First-principles data

RPBE predicts that diffusion of the interstitial O along the coincidence interface of Al3Sc(111) with N-terminated wurtzite AlN(000-1) (periodic interface cell with 4:13 surface cells, 13.9° between the lattices, AlN strain 3.2% × 3.2%) (remark: the same calculation in r2SCAN missed its lab check; an idealized interface) has a barrier height for diffusive migration along [10-1] of 0.93 eV, a barrier height for diffusive migration along [-12-1] of 0.93 eV, a migration barrier along the easiest direction, referenced to bulk of 0.41 eV and a migration barrier in the easiest direction minus the bulk's, plus the segregation energy of -1.24 eV.